* SnVS3Se (Pm, monoclinic): r2SCAN+rVV10 density of states within about 0.2 eV of the Fermi level 0.359 states/eV per atom, spin polarisation near the Fermi level 72.95 %, largest spin moment on one atom 1.222 μB